First-principles data

tetragonal Ti2Pt9Zn (P4/mmm) was studied in PBEsol, where its lattice constant a equals 3.891 Å and its lattice constant c equals 11.64 Å. Within r2SCAN, trigonal MnPd2O6 (P-31m) is found to have a mean electron mass of 0.74 electron masses. Within r2SCAN-L, rhombohedral La3YZn3Ga (R3m) is found to have a density of states within about 0.4 eV of the Fermi level of 0.926 states/eV per atom. orthorhombic La2Au (Pnma) was studied in PBEsol, where its volume equals 28.9 Å³ per atom. tetragonal Mo2RuNi (I4/mmm) was studied in HISS, where its density of states within about 0.2 eV of the Fermi level equals 0.391 states/eV per atom and its mean Fermi velocity equals 8.557 10⁵ m/s. Within SG4, ScHCl (R-3m) is found to have a density of states within about 0.4 eV of the Fermi level of 0.243 states/eV per atom. tetragonal Ta2Pt (I4/mcm) was studied in BLYP, where its density of states within about 0.4 eV of the Fermi level equals 0.849 states/eV per atom. Within PBEsol, the (11-20) face of rhombohedral nickel trifluoride (NiF3) (R-3) (7.2 Å thin film) is found to have a calculated band gap of 0.00 eV.